First-principles data

Crystal  Symmetry  Case  Theory  Remark  Result
HfGe<sub>4</sub>S<sub>6</sub>(10-11) slab  R3c  -  r²SCAN+rVV10  perhaps lowered by a distortion  surface energy 0.22 J/m2
Li<sub>3</sub>Hg  Pm-3m  -  DFT-r2SCAN  -  calculated band gap 0.00 eV
HfTiC<sub>2</sub>  R-3m  -  DFT-r2SCAN  -  density 9.17 g/cm³; energy above competing phases 47 meV/atom; cohesive energy 7.55 eV/atom; states at Fermi level 0.12 per eV per atom
NaAlO<sub>2</sub>  P2<sub>1</sub>/c  -  DFT-PBEsol  -  calculated least direct gap 3.65 eV
Y<sub>2</sub>ZnO<sub>2</sub>  I4/mmm  -  DFT-r2SCAN  -  volume 18.1 Å³/atom
hexagonal VSi<sub>2</sub>(21-30) slab  -  -  DFT-r2SCAN  -  surface energy 2.31 J/m2
ScHfN<sub>2</sub>  P6<sub>3</sub>/mmc  -  DFT-r2SCAN  -  density 9.11 g/cm³; energy above competing phases 20 meV/atom; cohesive energy 7.11 eV/atom; states at Fermi level 0.17 per eV per atom
ScSbO<sub>4</sub>  I4<sub>1</sub>md  temperature: 300  DFT-r2SCAN  -  lattice thermal conductivity in its best direction at 300 K by the Boltzmann equation in r2SCAN 22.06 W/(m K); mean lattice thermal conductivity with one isotope of each element at 300 K by the Boltzmann equation in r2SCAN 19.63 W/(m K); share of the heat-carrying phonons' scattering that is by four-phonon collisions at 300 K by the Boltzmann equation in r2SCAN 2.9 %; free path beyond which half of the heat is carried at 300 K by the Boltzmann equation in r2SCAN 73.4 nm; lattice thermal conductivity along a at 300 K by the Boltzmann equation in r2SCAN 18.31 W/(m K); lattice thermal conductivity along b at 300 K by the Boltzmann equation in r2SCAN 18.31 W/(m K)
Ag2ZnGeS4  P-42m, #111  temperature: 900, bands: hse06, carriers: holes, doping: 19  strained cells' levels (r²SCAN, without spin-orbit coupling)  -  holes' deformation potential 2.5 eV
Y<sub>3</sub>ScO<sub>6</sub>  R-3  -  r²SCAN0  -  net magnetic moment 0.00 μB/atom
AlV<sub>3</sub>O<sub>9</sub>  C2/c  element: V  r²SCAN+U, harmonic  -  lowest optical phonon at Γ (negative if imaginary) by r2SCAN+U 43 cm⁻¹; highest phonon at Γ without the LO shift by r2SCAN+U 1053 cm⁻¹; lowest phonon among the waves that double the cell (negative if imaginary) by r2SCAN+U 26 cm⁻¹; top of the phonon spectrum by r2SCAN+U 1067 cm⁻¹
TiTaN<sub>3</sub>  R-3  -  DFT-r2SCAN  -  net magnetic moment 0.00 μB/atom
MgPdAs  I4/mmm  (112) surface  DFT-r2SCAN  -  work function 4.88 eV
AlBO<sub>3</sub>  P6<sub>3</sub>22  -  a fit to the RPA's screening (on r²SCAN's bands)  -  inverse range of the screening 1.53 Å⁻¹
Mg2CdSb2  P42/nmc  -  r²SCAN+rVV10  -  formation energy -0.34 eV/atom
NaCaTi<sub>2</sub>W<sub>2</sub>Co<sub>4</sub>GeAs<sub>5</sub>(001) slab  Pm  NSP calculation  DFT-r2SCAN  may be polar  surface energy 1.04 J/m2